Calculated properties

Task: estimate the r²SCAN+D3(BJ) result for the point defect Nb_Ta (site 2 of 2) in Ta2WMoSe8 in #156 (1 in 6) (remark: doubtful: it includes the strain energy of another functional's geometry).
Answer: substitution energy -0.19 eV

Q: What does HSE06 give for the point defect Ge_In in a sheet of InSbO3 (1 in 6) (remark: doubtful: it includes the strain energy of another functional's geometry)?
A: The substitution energy is 2.20 eV.

Q: What does r2SCAN give for the point defect Zr_Ti in TiTaCr4 in #216 (1 in 4)?
A: The substitution energy is 0.50 eV.

Task: estimate the r2SCAN result for the point defect Ni_Cu in La4CuZn in #123 (1 in 4).
Answer: substitution energy -0.02 eV

Q: What does HSE06 give for the point defect Sn_Si in a sheet of SiTe2 (1 in 8) (remark: doubtful: it includes the strain energy of another functional's geometry)?
A: The substitution energy is -0.06 eV.

Task: estimate the HSE06 result for As substituting for Sb in Sc4CuC2Sb in P-6m2 (1 in 4).
Answer: substitution energy -0.16 eV

Q: What does HSE06 give for the point defect Br_Se in RbNa2TaSe4 in #121 (1 in 16) (remark: doubtful: it includes the strain energy of another functional's geometry)?
A: The substitution energy is 0.61 eV.

Q: What does optB88-vdW give for the point defect Rh_Os in Li4OsH6 in #167 (1 in 4) (remark: doubtful: it includes the strain energy of another functional's geometry)?
A: The substitution energy is 0.69 eV.

Q: What does PBEsol give for B substituting for C (site 1 of 2) in Ti5V2C3 in R-3m (1 in 12) (remark: doubtful: the cells may differ in a second way, such as a distortion that only some of them made, so their differences needn't come from the stated change)?
A: The substitution energy is 1.37 eV.

Q: What does r2SCAN give for Ti substituting for La in La2BiO2 in I4/mmm (1 in 10)?
A: The substitution energy is 2.54 eV.

Task: estimate the r2SCAN result for the point defect Li_Au in Nb3Au2 in #139 (1 in 10).
Answer: substitution energy 0.52 eV

Task: estimate the PBEsol result for substitutional vanadium on the titanium site in Ti3Nb2Ge3 in #193 (1 in 12).
Answer: substitution energy 1.08 eV